Calculated properties

Compound; System; Method; Remark; Result
Si(100)-(2×1), with one H on each dimer atom, after replacing 3.4 H per nm² by I; reaction H(surface) + HI(g) → I(surface) + H2(g), 1.18 nm² cell; HSE06//r2SCAN+rVV10; r2SCAN+rVV10 missed its lab check on metals; "avg. reaction energy, zero to current coverage -0.71 eV; average reaction energy from 1.7 per nm² to this coverage -0.70 eV"
initially bare Al(100), after adsorbing 9.4 Cl per nm²; reaction 1/2 Cl2(g) → Cl(surface), 1.27 nm² cell; rev-vdW-DF2//r2SCAN+rVV10; "r2SCAN+rVV10 missed its lab check; a rebuilt layer, which a real surface needn't reach"; "avg. reaction energy, zero to current coverage -2.22 eV; average reaction energy from 6.3 per nm² to this coverage -2.19 eV"
initially bare Cu(111), after adsorbing 18.2 Br per nm²; reaction Br(g) → Br(surface), 0.66 nm² cell; RPBE//r2SCAN+rVV10; "r2SCAN+rVV10 missed its lab check; a rebuilt layer, which a real surface needn't reach"; avg. reaction energy, zero to current coverage -1.62 eV